Computed values

| Formula | Space group | Case | Method | Result |
|---|---|---|---|---|
| RhCu5 | Cmmm | (100) surface, 3.7 Å film | HISS | vacuum work function 4.62 eV |
| YIrSi3 | I4mm | - | HSE | theoretical band gap 0.00 eV |
| BaSnRhGe2 | Fmm2 | - | HSE | theoretical band gap 0.00 eV |
| Mn2CoGa | F-43m | Cu substitutional on Co, substitution level 1/8 | r²SCAN | D(E) averaged from about 0.4 eV below to about 0.4 eV above E_F 0.332 states/eV per atom; spin polarization around the Fermi energy 15.72 %; net magnetic moment of the simulation cell (spin only) 66 Bohr magnetons; highest spin moment of any atom 3.774 Bohr magnetons |